DFT results

the gas-phase ion-pair formation e⁻ + SiClBr3 → SiBr3⁺ + Cl⁻ + e⁻ by B2GP-PLYP-D3(BJ)//ωB97X-D3(BJ) (remark: not checked against measurements) => 0 K thermochemical threshold energy 8.48 eV
zinc-blende ZnS [F$\bar{4}$3m], Ge$_\text{Zn}$, most stable configuration of each charge state by HSE06 (remark: not checked against measurements) => V$_{rel}$ (q = 0) 14.3 Å³, biaxial strain coefficient of the formation energy, (001) plane, tensile strain positive, charge state q = 0 -55 meV/%, strain derivative of the defect formation energy under uniaxial tension along [110], charge state 0 -28 meV/%
Cl-covered RuAl(110) at a coverage of 8.0 Cl atoms/nm², starting from the clean surface, cell area 1.00 nm² by r2SCAN+rVV10 (remark: from a provisional projection; r2SCAN+rVV10's magnetism here may be an artefact) => mean Cl-Ru ICOHP (added Cl bonded to 1 Al and 2 Ru) -1.49 eV, mean Cl-Ru bond order ICOBI (added Cl bonded to 1 Al and 2 Ru) 0.24, mean Cl-Al ICOHP (added Cl bonded to 1 Al and 2 Ru) -4.56 eV, mean Cl-Al bond order ICOBI (added Cl bonded to 1 Al and 2 Ru) 0.52
reaction Sc(cyclo[CCHCHCHCH])* → Sc* + cyclo[CCHCHCHCH]* on Al/Sc-terminated Al3Sc(111) precovered with 13.8 Al per nm², A = 1.16 nm² by RPBE//rev-vdW-DF2 (remark: the surface itself rearranges; DFT didn't follow the whole path) => E$_{a}$ from the adsorbed reactant 2.70 eV